DFT results

| formula | case | theory | remark | charge state stable for all Fermi levels in the Si band gap [e] |
|---|---|---|---|---|
| Si4O5N2 on Si(001) | Si dangling bond (backed by three Si, a model of the Pb1 centre) with added Br near the interface, 1.1 Å into the Si from interface 2 | DFT-r2SCAN | one site in one model; shallow levels aren't counted; a lower structure may be missing | 0.00 |
| missing N atom near the interface of a Si2N2O film on Si(001) | interface 1, depth 1.4 Å into a-Si2N2O, 3 silicon neighbors | DFT-r2SCAN | one site in one model; shallow levels aren't counted | 1 |
| O vacancy near the nitrided SiO2/Si(001) interface | interface 1, depth 2.7 Å into a-SiO2, 2 silicon neighbors | DFT-r2SCAN | one site in one model; shallow levels aren't counted | 0.00 |
| a regular Si atom (as a self-trapping site) near the interface of La-doped HfO2/SiO2 on Si(001) | 2.0 Å into the amorphous SiO2 from interface 4, the lower (001) face of Si against SiO2, at a site bonded to 4 O | DFT-r2SCAN | one site in one model; shallow levels aren't counted | 0.00 |
| H_i close to the Si(001)–Si3N4 boundary | 1.5 Å from interface 2 in a-Si3N4, bonded to 1 N for q = +1 and to 1 Si for q = -1 | DFT-r2SCAN | one site in one model; shallow levels aren't counted | 1 |